Within r²SCAN+rVV10 with HSE06 band edges, single-layer arsenene on a 1T-TaS2 electrode (remark: this method failed a lab check: a barrier's change between two contacts, against spectra) is found to have an electron barrier height of 1.31 eV and a hole barrier height of 0.795 eV.

a Fm-3m Pd (100)/I4_1/amd TiO2 (101) Schottky contact, coincidence cell 3 was studied in r²SCAN+rVV10 with HSE06 band edges (remark: this method failed a lab check: a barrier's change between two metals on one substrate), where its electron barrier height equals 0.395 eV and its hole barrier height equals 3.20 eV. Experiment gives Pd on TiO2 a Schottky barrier for electrons of 0.67 eV (initial value in air, before hydrogen exposure).

Within r²SCAN+rVV10 with HSE06 band edges, a P4_2/mnm Ti2N (110)/I4/mmm Ba2HfS4 (110) Schottky contact (remark: this method failed a lab check: a barrier's change between two metals on one substrate) is found to have an electron barrier height of -0.498 eV and a hole barrier height of 2.12 eV.

Within r²SCAN+rVV10 with HSE06 band edges, a Fm-3m Cu (100)/P-1 HfZrO4 (001) [baddeleyite (001)] Schottky contact (remark: this method failed a lab check: a barrier's change between two metals on one substrate) is found to have an electron barrier height of 1.35 eV and a hole barrier height of 4.02 eV.